DFT results

Q: What does AMSET without the carriers' screening of phonons (r2SCAN's bands fitted to HSE06's, with spin-orbit coupling) give for Mg4Sb2Te in R-3m (temperature: 300, bands: hse06, carriers: electrons, doping: 19)?
A: The mobility of electrons at 300 K by AMSET is 99 cm²/(V s), the mobility of electrons at 300 K by AMSET along the second-best axis is 105 cm²/(V s), the share of polar phonons in the pure crystal's scattering of electrons at 300 K is 99 %, the rate at which polar phonons scatter electrons in the pure crystal at 300 K is 75.2 per ps, the mobility with 10¹⁹ electrons per cm³ at 300 K by AMSET is 82 cm²/(V s) and the conductivity with 10¹⁹ electrons per cm³ at 300 K by AMSET is 131 S/cm.

Task: estimate the AMSET without the carriers' screening of phonons (r2SCAN's bands fitted to HSE06's, with spin-orbit coupling) result for MgAs2Te4 in R-3m, #166 (temperature: 300, bands: hse06, carriers: electrons, doping: 19).
Answer: mobility of electrons at 300 K by AMSET 349 cm²/(V s), mobility of electrons at 300 K by AMSET along the second-best axis 434 cm²/(V s), share of polar phonons in the pure crystal's scattering of electrons at 300 K 95 %, rate at which polar phonons scatter electrons in the pure crystal at 300 K 28.6 per ps, mobility with 10¹⁹ electrons per cm³ at 300 K by AMSET 304 cm²/(V s) and conductivity with 10¹⁹ electrons per cm³ at 300 K by AMSET 487 S/cm

Q: What does AMSET (r2SCAN's bands fitted to HSE06's, with spin-orbit coupling) give for rutile germanium(IV) oxide in P4_2/mnm, #136?
A: The mobility of electrons at 300 K by AMSET is 372 cm²/(V s), the peak power factor with electrons at 300 K by AMSET is 4.6 μW/(cm K²), the Seebeck coefficient with 10¹⁹ electrons per cm³ at 300 K by AMSET is -117 μV/K, the peak figure of merit with electrons at 300 K for an assumed lattice is 0.13, the mobility of electrons at 300 K by AMSET along the second-best axis is 343 cm²/(V s) and the rate at which polar phonons scatter electrons in the pure crystal at 300 K is 14.9 per ps.

Task: estimate the AMSET without the carriers' screening of phonons (r2SCAN's bands fitted to HSE06's, with spin-orbit coupling) result for TlInSe2 in I4/mcm.
Answer: mobility of electrons at 300 K by AMSET 25 cm²/(V s), peak power factor with electrons at 300 K by AMSET 2.1 μW/(cm K²), Seebeck coefficient with 10¹⁹ electrons per cm³ at 300 K by AMSET -202 μV/K, peak figure of merit with electrons at 300 K for an assumed lattice 0.05, mobility of electrons at 300 K by AMSET along the second-best axis 24 cm²/(V s) and rate at which polar phonons scatter electrons in the pure crystal at 300 K 163.5 per ps
In the lab, it shows an electron mobility of 225 cm²/(V s).

Q: What does AMSET (r2SCAN's bands fitted to HSE06's, with spin-orbit coupling) give for MgIn2SnO6 in R3 (temperature: 300, bands: hse06, carriers: electrons, doping: 19)?
A: The mobility of electrons at 300 K by AMSET is 270 cm²/(V s), the mobility of electrons at 300 K by AMSET along the second-best axis is 274 cm²/(V s), the share of polar phonons in the pure crystal's scattering of electrons at 300 K is 97 %, the rate at which polar phonons scatter electrons in the pure crystal at 300 K is 23.8 per ps, the mobility with 10¹⁹ electrons per cm³ at 300 K by AMSET is 169 cm²/(V s) and the conductivity with 10¹⁹ electrons per cm³ at 300 K by AMSET is 271 S/cm.

Q: What does AMSET without the carriers' screening of phonons (r2SCAN's bands fitted to HSE06's, with spin-orbit coupling) give for TlIn3S3 in Pnnm, #58 (temperature: 300, bands: hse06, carriers: electrons, doping: 19)?
A: The mobility of electrons at 300 K by AMSET is 138 cm²/(V s), the mobility of electrons at 300 K by AMSET along the second-best axis is 140 cm²/(V s), the share of polar phonons in the pure crystal's scattering of electrons at 300 K is 99 %, the rate at which polar phonons scatter electrons in the pure crystal at 300 K is 55.3 per ps, the mobility with 10¹⁹ electrons per cm³ at 300 K by AMSET is 111 cm²/(V s) and the conductivity with 10¹⁹ electrons per cm³ at 300 K by AMSET is 178 S/cm.

Q: What does AMSET (r2SCAN's bands fitted to HSE06's, with spin-orbit coupling) give for IGZO (ZnInGaO4) in Imma, #74 (temperature: 300, bands: hse06, carriers: electrons, doping: 19)?
A: The mobility of electrons at 300 K by AMSET is 264 cm²/(V s), the mobility of electrons at 300 K by AMSET along the second-best axis is 251 cm²/(V s), the share of polar phonons in the pure crystal's scattering of electrons at 300 K is 97 %, the rate at which polar phonons scatter electrons in the pure crystal at 300 K is 25.2 per ps, the mobility with 10¹⁹ electrons per cm³ at 300 K by AMSET is 173 cm²/(V s) and the conductivity with 10¹⁹ electrons per cm³ at 300 K by AMSET is 277 S/cm.
In the lab, ZnInGaO4 (amorphous) shows an electron mobility of 10 cm²/(V s) (298 K, film deposited at room temperature).

Task: estimate the AMSET (r2SCAN's bands fitted to HSE06's, with spin-orbit coupling) result for beta-Ga2O3 in C2/m.
Answer: mobility of electrons at 300 K by AMSET 209 cm²/(V s), peak power factor with electrons at 300 K by AMSET 3.5 μW/(cm K²), Seebeck coefficient with 10¹⁹ electrons per cm³ at 300 K by AMSET -120 μV/K, peak figure of merit with electrons at 300 K for an assumed lattice 0.09, mobility of electrons at 300 K by AMSET along the second-best axis 207 cm²/(V s) and rate at which polar phonons scatter electrons in the pure crystal at 300 K 29.2 per ps
As measured, Ga2O3 (C2/m) has an electron mobility of 172 cm²/(V s) (β, single crystal, Hall mobility, highest measured value, melt-grown).

Q: What does AMSET without the carriers' screening of phonons (r2SCAN's bands fitted to HSE06's, with spin-orbit coupling) give for Zn2SnSiAs4 in I-4, #82?
A: The mobility of electrons at 300 K by AMSET is 3895 cm²/(V s), the peak power factor with electrons at 300 K by AMSET is 9.8 μW/(cm K²), the Seebeck coefficient with 10¹⁹ electrons per cm³ at 300 K by AMSET is -80 μV/K, the peak figure of merit with electrons at 300 K for an assumed lattice is 0.25, the mobility of electrons at 300 K by AMSET along the second-best axis is 4137 cm²/(V s) and the rate at which polar phonons scatter electrons in the pure crystal at 300 K is 4.7 per ps.

Task: estimate the AMSET (r2SCAN's bands fitted to HSE06's, with spin-orbit coupling) result for hexagonal InGaO3 in P63/mmc (temperature: 300, bands: hse06, carriers: electrons, doping: 19).
Answer: mobility of electrons at 300 K by AMSET 314 cm²/(V s), mobility of electrons at 300 K by AMSET along the second-best axis 314 cm²/(V s), share of polar phonons in the pure crystal's scattering of electrons at 300 K 97 %, rate at which polar phonons scatter electrons in the pure crystal at 300 K 22.1 per ps, mobility with 10¹⁹ electrons per cm³ at 300 K by AMSET 188 cm²/(V s) and conductivity with 10¹⁹ electrons per cm³ at 300 K by AMSET 301 S/cm
Measurements on InGaO3 (amorphous) find an electron mobility of 1 cm²/(V s) (film, 1e+18 carriers per cm³, Hall mobility, approximate, 50% Ga ion content).